Calculated properties

Nb2TiVS2O6 (Amm2) by HSE06 hybrid DFT => average DOS within approximately ±0.4 eV of the Fermi level 0.083 states/eV per atom, spin polarization ratio near the Fermi energy -5.37 %, highest spin magnetic moment among all atomic sites 1.691 μ_B